DFT results

| crystal | symmetry | case | functional | remark | highest-frequency Γ mode without LO–TO splitting [cm-1] |
|---|---|---|---|---|---|
| CsNaCrCl6 | P312 | on the lattice of CsNaMoCl6 | SevenNet-0 (machine-learned potential) | doubtful: it relaxed to a cell whose proportions differ from the given one's by over 8%; without LO-TO splitting | 305 |